Simulation summary

## NiAl [Pm-3m], off-center F_Ni paired with off-center O_Ni, CsCl type structure, 108-site supercell, 2.40 Å apart, on lattice sites 2.86 Å apart, sharing no host neighbours, F beside 2 Al, O beside 4 Al
r2SCAN results
shortest O-Al distance: 1.92 Å
displacement of O off the lattice site: 1.33 Å

## α-Al$_{2}$O$_{3}$ [R-3c], Nb$_{Al}$ defect, charge -1, spin 3/2, about C3 symmetry, nucleus: Nb with 6 O at 2.11 to 2.16 Å, part of the defect and with the most spin
DD-PBE0 on HSE06 geometries results
remark: not checked against measurements
quadrupole coupling eQVzz/h of ⁹³Nb: -15.5 MHz

## periclase (MgO), (Ga$_{Mg}$ + Li$_{Mg}$) complex, ground-state configuration in each charge state
DD-r²SCAN results
remark: the pair may not be bound; not checked against measurements
transition level above valence band (0/-2): 7.68 eV
pressure coefficient of the transition level's height above the valence band (0/-2): 57 meV/GPa
pressure coefficient of the transition level's depth below the conduction band (0/-2): 8 meV/GPa

## baddeleyite (ZrO$_{2}$), (Sc$_{Zr}$ + V$_{O}$) complex, ground-state configuration in each charge state
r2SCAN results
remark: not checked against measurements
lowest principal value of the elastic dipole (positive if it expands the crystal) (charge -1, Fermi level at the valence band top): -4.2 eV
middle principal value of the elastic dipole (positive if it expands the crystal) (charge -1, Fermi level at the valence band top): -1.8 eV
highest principal value of the elastic dipole (positive if it expands the crystal) (charge -1, Fermi level at the valence band top): 2.7 eV

## TS2 of Ge-O bond cleavage in the SiGe model cluster Ge(SiH$_{3}$)$_{3}$-OH under aqueous acid hydrolysis with H$_{3}$O⁺, 3 further explicit waters, etchant at 1 mol/L, associative path; at this point: Ge-O breaks and H transfer
ωB97M-V/SMD//B3LYP-D4 results
Ge-O Wiberg bond order (bond to the leaving group): 0.09
intrinsic atomic orbital charge on the central Ge: 0.27 e
intrinsic atomic orbital charge on the leaving O: -0.76 e

## reaction Co(tmeda)Cl2(g) + 1/2 (CH3)3CNH2(g) → Co(s) + 5/6 tmeda(g) + 1/2 CH3C(CH2)NH2(g) + 7/12 C2H4(g) + 1/3 HCN(g) + 2 HCl(g), tmeda: tetramethylethylenediamine
optB88-vdW//rev-vdW-DF2 results
remark: this method missed its lab check, putting depositions too far uphill
electronic reaction energy: 2.63 eV
reaction free energy with each gas at 1 bar (200 °C): 0.30 eV
reaction free energy with each gas at 1 bar (300 °C): -0.10 eV
reaction free energy with each gas at 1 bar (400 °C): -0.51 eV

## pristine Si$_{0.5}$Ge$_{0.5}$(100) with buckled dimers in a p(2×2) arrangement, O atom (bonded to Mo, and to Si of the surface) of intact adsorbed MoO2Cl2, adsorption density 0.82 nm⁻²
r²SCAN ΔSCF on r²SCAN+rVV10 geometries results
remark: not checked against measurements; one random arrangement of the alloy; at best metastable, as a reacted form is lower
initial-state part of the O 1s shift (relative to O bonded to Mo in gaseous MoO2Cl2): 0.11 eV

## oxidative addition reaction CoH(PF$_{3}$)$_{3}$ + H$_{2}$ → CoH$_{3}$(PF$_{3}$)$_{3}$ in the gas phase
PW6B95-D3(BJ)//ωB97X-D3(BJ) results
remark: the same calculation in ωB97M-V missed its lab check on transition metals' reaction enthalpies
reaction enthalpy at 298 K: -59.9 kJ/mol

## H in place of one Ir atom in the top plane of the Ir(100) surface, H sits at the side of the vacancy, whose formation is included
rev-vdW-DF2 results
remark: the real surface reconstructs, unlike this one; metastable, as the impurity lies lower away from the site
height of H above the clean surface's top atoms: -0.51 Å
displacement of H from the lattice site: 1.14 Å
distance from H to the nearest Ir: 1.89 Å
Bader charge of H: -0.06 e
largest displacement of a host atom: 0.11 Å

## SiH$_{3}$Cl* → SiH$_{3}$* + Cl* on Ni/Si-terminated NiSi(111) with 1.9 EtCp/nm² preadsorbed, slab cell with a surface area of 1.54 nm²
harmonic transition-state theory on optB88-vdW//rev-vdW-DF2 results
remark: the same calculation in rev-vdW-DF2 missed its lab check on clean surfaces' barriers; an adsorbed state may be short-lived
log10 of the forward rate constant in s⁻¹ (200 °C): 10.3
log10 of the forward rate constant in s⁻¹ (300 °C): 10.6
log10 of the forward rate constant in s⁻¹ (400 °C): 10.8

## uncovered GaN(10-10), gain peak (mostly the umbrella of CH3 bonded to Si) in the infrared difference spectrum (after less before, reacting groups only, field normal to the surface, 20 cm-1 line width) of the step SiMe3(NMe2) → SiMe3* + NMe2*, 1.0 nm² per periodic cell
r²SCAN+rVV10 results
remark: the product may have lower forms
harmonic wavenumber: 1268 cm-1

## monoclinic HfO$_{2}$, (Ti$_{Hf}$ + O$_{i}$) complex, charge +1, spin 1/2, about C1 symmetry, nucleus: O with 1 O at 1.36 Å and 3 Hf at 2.17 to 2.75 Å, part of the defect and with the most spin
DD-PBE0 on HSE06 geometries results
remark: the sign means little, as η is near 1
quadrupole coupling eQVzz/h of ¹⁷O: 14.2 MHz

## restructured, hydroxylated tetragonal-phase SrTiO$_{3}$(001) slab, SrO-terminated, with OH bridging pairs of Sr and lattice OH, with 6.6 HCl per square nanometre adsorbed, reaction HCl(g) → HCl(surface, split or whole), 1.21 nm² slab cell
RPA@PBEsol//r²SCAN+rVV10 results
remark: not checked against measurements; a rebuilt layer, which a real surface needn't reach
mean reaction energy (from zero up to this coverage): -1.53 eV

## H interstitial in amorphous In-Sn-O (In:Sn = 9:1), sample #4 (153 atoms), Fermi level at the CBM, relative to ½H$_{2}$
DD-PBE0 results
remark: a learned potential made the glass; not checked against measurements
formation energy at the most stable site (charge +1): -1.13 eV
formation energy at the most stable site (charge -1, counting only the hydride at -1): 1.04 eV

## amorphous oxide of Ga and Zn in the atomic ratio 5:1, Ga atom (bonded to 4 O; to 5 O without the defect; 3.74 Å from the defect) at an O vacancy holding two H (charge +2; as one H on metal and a hydroxyl; the missing O was bonded to 3 Ga; nearest metals Ga at 1.6 Å, Ga at 2.6 Å, Ga at 3.0 Å, Ga at 3.3 Å and Ga at 3.3 Å)
r2SCAN results
remark: such values missed their lab check; a learned potential made the glass; the sign means little, as η is near 1
quadrupole coupling C_Q of ⁷¹Ga: -12.9 MHz
field-gradient asymmetry η: 0.92

## AuAl$_{2}$ [Fm-3m], Br bound to the Au vacancy, bromine with 8 Al in its first coordination shell
r2SCAN results
Bader charge of Br: -1.05 e
Bader volume of Br: 30.4 Å³

## amorphous TiO2, reaction Ti-O + H2S → Ti-SH + H-O of one molecule with one Ti-O bond, at one 2.08 Å bond picked for a low transition state and for a low product, with the attacked Ti bonded to 5 O, and the leaving O to 2 Ti at an angle of 143° to the bond
r²SCAN on r²SCAN+rVV10 geometries results
remark: barely checked against measurements; a learned potential made the glass; other bonds change too; probably about 0.2 eV too low, to judge by coupled cluster on molecules; the search is unsure in glasses with a metal; the attacked bond doesn't fully break; includes a lasting rearrangement of the glass
transition-state energy (relative to the free gas and the empty glass): 1.19 eV

## α-cristobalite SiO2(101) with 4.9 NH2 per nm², etch step (*O)3Si(NH2) + HF(g) + HF(g) → (*O)3SiF + HF(g) + NH3(g) (HF replacing NH2, with a second HF as the proton's relay), 1.63 nm² cell
r²SCAN+rVV10 results
remark: the surface is metastable, as it has a lower form
length of the new Si-F bond in the product: 1.58 Å

## TiAl [P4/mmm], L1_0 structure under [001] compression, free to relax in all other stress components
r2SCAN results
Young's modulus (at small strain): 130 GPa

## added nitrogen atom in amorphous TiN, 1.89, 1.96, 1.98 and 1.98 Å from four nearby titanium atoms, at one cell's lowest-energy site
r2SCAN results
remark: a learned potential made the glass
vibrational frequency of N in the fixed host (lowest of three modes): 377 cm⁻¹
vibrational frequency of N in the fixed host (middle of three modes): 648 cm⁻¹
vibrational frequency of N in the fixed host (highest of three modes): 713 cm⁻¹

## uncovered (0001) face of ruthenium, band of the wag of H bonded to Ru and Si (2 modes per cell) at the reacting site before the step SiH2Cl* → SiH2* + Cl* (earlier: SiH2Cl2 dissociates at its bond to Cl), 1.0 nm² per periodic cell
PBEsol results
remark: such values missed their lab check in r2SCAN+rVV10; two H had left the Si atom beforehand, which the equation doesn't show
harmonic wavenumber (intensity-weighted mean): 316 cm-1

## the gas-phase protolysis Nb(N(CH3)2)5 + CH3OH → Nb(N(CH3)2)4(CH3O) + HN(CH3)2
PBE0-D3(BJ)//ωB97X-D3(BJ) results
remark: the same calculation in ωB97M-V missed its lab check on transition metals' reaction enthalpies
reaction enthalpy at 298 K: -53.2 kJ/mol

## substitutional Cu at the Ti site 5.1 Å below the Si/Ti-terminated TiSi(210) surface, axes labelled so that b < c < a
BEEF-vdW on rescaled rev-vdW-DF2 geometries results
remark: the same calculation in rev-vdW-DF2 missed its lab check on pure metals
substitution energy (Cu taken from solid Cu, Ti returned to solid Ti): 2.84 eV

## Rh_i in amorphous TiO$_{2}$, ε$_{F}$ = E$_{g}$/2, referenced to the VBM
DD-PBE0 on r²SCAN geometries results
remark: not checked against measurements; a learned potential made the glass
most stable charge state: 3 e

## amorphous HfO$_{2}$ on an amorphous Al$_{2}$O$_{3}$ substrate, O atom (bonded to 3 Al at 1.75 to 1.95 Å; 2.4 Å from the defect's centre; 4.5 Å into the amorphous Al2O3 from the other interface) at interstitial H (charge -1; 4.7 Å into the amorphous Al2O3 from the interface) in a stack
r²SCAN ΔSCF on HSE06 geometries results
remark: atoms' shifts narrowly missed their lab check; one small model of the interface
core-level O 1s binding-energy shift (relative to the mean line inside the amorphous Al2O3 without the defect): -0.73 eV

## Pt [Fm-3m], Fe impurity on the (111) surface, substitutional Fe in the Pt edge row of a close-packed step (type B, triangular microfacet), Fe–Fe spacing 8.3 Å along the step, unreconstructed vicinal (332) with 12.8 Å terraces
PBEsol results
remark: converged only to about 0.04 eV
change in the work function from the clean surface's: -0.01 eV

## clean AlSb(110), reaction PH2C(CH3)3(g) → PHC(CH3)3* + H* (dissociative adsorption; PHC(CH3)3 goes to the Al atom and H to the Sb atom) at two bonded surface atoms (bare Al and bare Sb), 1.61 nm² cell
r²SCAN+rVV10 results
Bader charge of the reacting Sb atom at the transition state: -1.27 e
Bader charge of the reacting Al atom at the transition state: 1.87 e
Bader charge of the reacting P atom at the transition state: 0.34 e
Bader charge of the reacting H atom at the transition state: -0.10 e

## diamond cubic Si [Fd-3m], Cd$_{Si}$ defect, total magnetization (μB): 3 for q = +1, 2 for q = 0
HISS results
remark: the spin is unsure; the carrier changes its orbital on the way; such barriers missed their lab check, and real ones can be far lower
Marcus capture barrier (electron capture at charge +1): 1.40 eV
Marcus capture barrier (hole capture at charge 0): 0.04 eV

## gas-phase dissociation SbCl3(NMe3) → SbCl3 + NMe3
r²SCAN-D4//ωB97X-D3(BJ) results
remark: not checked against measurements
bond dissociation energy at 0 K: 0.63 eV

## ZrO$_{2}$ (polar orthorhombic Pca2₁) doped with Sc on 12.5% of the cation sublattice and charge-balanced by vacancies on 3.12% of O sites, Zr$_{28}$Sc$_{4}$O$_{62}$ SQS (one configuration), (111) film, in-plane strain 0% biaxial, single domain, long axis labelled 1, polarization axis labelled 3 with its sense taken from the fluorite parent
PBEsol results
remark: not checked against measurements; functionals disagree widely
piezoelectric constant e33: -0.24 C/m²

## amorphous oxide of In and Zn in the atomic ratio 1:1, Zn atom (bonded to 4 O; 3.40 Å from the defect) at an O vacancy (charge +2; the missing O was bonded to 1 In and 2 Zn; nearest metals Zn at 2.0 Å, In at 2.1 Å, Zn at 2.4 Å, Zn at 3.4 Å and Zn at 3.4 Å)
LAK on r²SCAN geometries results
remark: such values missed their lab check; a learned potential made the glass; includes a lasting rearrangement of the glass
quadrupole coupling C_Q of ⁶⁷Zn: 23.8 MHz

## reaction HF + Ga(OH)$_{2}$(NHGaF$_{2}$(H$_{2}$O))(H$_{2}$O) → Ga(OH)$_{2}$(NH$_{2}$)(H$_{2}$O) + GaF$_{3}$(H$_{2}$O) in water, 1 M undissociated species in pure water, implicit solvent only
DLPNO-CCSD(T)/CBS//B3LYP-D4 plus ωB97M-V/SMD solvation results
remark: checked against only a few measurements; the continuum hydrates HF too weakly
Gibbs energy of reaction at 25 °C: -33.9 kJ/mol